{"compound": "monoclinic HfO2", "system": "yttrium dopant on a hafnium site adjacent to an oxygen monovacancy (YHf–VO), q = 0, S = 1/2, 3-fold coordinated O site with a mean Hf–O distance of 2.08 Å, approximate C1 symmetry", "method": "DD-PBE0 on HSE06 geometries", "combined contribution of all hafnium atoms to the net spin magnetisation [electrons]": 0.52, "combined contribution of all oxygen atoms to the net spin magnetisation [electrons]": 0.32, "combined contribution of all yttrium atoms to the net spin magnetisation [electrons]": 0.16}
{"compound": "HfZrO4", "space_group": "Pc", "system": "vacancy of O next to a vacancy of O, polar orthorhombic phase, Hf and Zr in alternate (001) planes, charge -1, spin 1/2, on the O site with 2 Hf and 2 Zr at a mean 2.19 Å and the O site with 2 Hf and 2 Zr at a mean 2.19 Å, about C1 symmetry", "method": "PBEsol on HSE06 geometries", "remark": "this charge is never the stable one", "combined contribution of all hafnium atoms to the net spin magnetisation [electrons]": 0.23, "combined contribution of all oxygen atoms to the net spin magnetisation [electrons]": 0.28, "combined contribution of all zirconium atoms to the net spin magnetisation [electrons]": 0.49}